Simulation summary

TASK on r2SCAN+rVV10 geometries run on short-circuited W(110)/Pca2_1-HfO2(001)/W(110) heterostructure, thickness 8 cation planes, bcc W matched in-plane to the film, ideal abrupt single-domain model, P measured from the cubic fluorite reference, per outermost cation at the top interface 1/2 O taken out and 1/2 N put in, P directed at the top interface (remark: not checked against measurements) finished: out-of-plane electric field in the film (negative if it opposes the polarization) = -2.2 MV/cm
PBEsol on r2SCAN+rVV10 geometries run on a shorted capacitor of polar (Pca21) Hf0.5Zr0.5O2 (001) between W(110) electrodes, 8 cation planes thick, ordered alloy, bcc W strained to fit the film, abrupt single-domain model, polarization counted from cubic fluorite, with Al in place of all the outermost cations and 1/2 O removed for each outermost cation at its top interface, polarized toward the top interface (remark: not checked against measurements) finished: out-of-plane electric field in the film (negative if it opposes the polarization) = 0.8 MV/cm
LDA on r2SCAN+rVV10 geometries run on metal-ferroelectric-metal stack of (001)-oriented Pca2_1 Hf0.5Zr0.5O2 and Si-terminated CoSi2(001) at zero bias, 8 cation planes thick, ordered alloy, fluorite-type CoSi2 strained to fit the film, abrupt single-domain model, polarization counted from cubic fluorite, with 1/2 N added for each outermost cation at its top interface, polarized away from the top interface (remark: not checked against measurements; the electrode is strained by up to 5.1%) finished: out-of-plane electric field in the film (negative if it opposes the polarization) = 1.6 MV/cm
TASK on r2SCAN+rVV10 geometries run on shorted MIM capacitor with a wurtzite Al0.67Sc0.33N(0001) dielectric and W(110) electrodes, 8 cation planes thick, ordered alloy with zigzag chains of the rarer cation, bcc W strained to fit the film, abrupt single-domain model, with 1 N added for each outermost cation at its top interface, polarized toward the top interface (remark: not checked against measurements) finished: out-of-plane electric field in the film (negative if it opposes the polarization) = 5.8 MV/cm
LDA on r2SCAN+rVV10 geometries run on a shorted capacitor of wurtzite Al0.67Sc0.33N (0001) between Mo(110) electrodes, 8 cation planes thick, ordered alloy with zigzag chains of the rarer cation, bcc Mo strained to fit the film, single domain, with Ga in place of all the outermost cations at its top interface, polarized toward the top interface (remark: not checked against measurements) finished: out-of-plane electric field in the film (negative if it opposes the polarization) = 5.6 MV/cm
LDA on r2SCAN+rVV10 geometries run on short-circuited Ru(0001)/Pca2_1-ZrO2(111)/Ru(0001) heterostructure, 6 cation planes thick, hcp Ru strained to fit the film, abrupt single-domain model, polarization counted from cubic fluorite, with 1/2 O added for each outermost cation at its top interface, polarized away from the top interface (remark: not checked against measurements) finished: out-of-plane electric field in the film (negative if it opposes the polarization) = -1.2 MV/cm
LDA on r2SCAN+rVV10 geometries run on a shorted capacitor of tetragonal (P4mm) BaTiO3 (001) between Pt(001) electrodes, 17 cation planes thick, ending in BaO, fcc Pt strained to fit the film, abrupt single-domain model, with Ca in place of all the outermost cations at its top interface, polarized away from the top interface (remark: not checked against measurements) finished: out-of-plane electric field in the film (negative if it opposes the polarization) = 0.4 MV/cm
r2SCAN+rVV10 run on TiN/o-Hf0.5Zr0.5O2/TiN stack in short circuit ((001)-oriented Pca2_1 film, Ti-terminated (111) electrodes), abrupt-interface monodomain model, ordered alloy 8 cation planes thick, TiN (rock salt) epitaxially strained to the film, P vs. cubic fluorite, added H coverage of 1/2 per outermost cation at the upper interface, P toward the lower interface (remark: not checked against measurements; the film became distorted at an interface) finished: out-of-plane electric field in the film (negative if it opposes the polarization) = -3.4 MV/cm
r2SCAN+rVV10 run on short-circuited Ru(0001)/Pca2_1-HfO2(111)/Ru(0001) heterostructure, 6 cation planes thick, hcp Ru strained to fit the film, abrupt single-domain model, polarization counted from cubic fluorite, with 1 O added for each outermost cation at its top interface, polarized away from the top interface (remark: not checked against measurements) finished: out-of-plane electric field in the film (negative if it opposes the polarization) = -4.6 MV/cm